{"formula": "pristine GaSb(110)", "case": "recoil ejection of Sb from the surface, kick along the outward normal to the Sb atom, which has 3 Sb-Ga bonds to the surface and is outermost, 1.58 nm² cell at 0 K, one trajectory after a recoil of 7.927 eV", "xc": "r2SCAN molecular dynamics", "magnetic moment within the Sb's atomic spheres (at 15.53 fs) [μB]": 0.00, "magnetic moment within the Sb's atomic spheres (at 32.18 fs) [μB]": 0.00, "magnetic moment within the Sb's atomic spheres (at 47.83 fs) [μB]": 0.00, "magnetic moment within the Sb's atomic spheres (at 69.57 fs) [μB]": 0.46, "magnetic moment within the Sb's atomic spheres (at 95.33 fs) [μB]": 0.68, "magnetic moment within the Sb's atomic spheres (at 125.38 fs) [μB]": 0.88}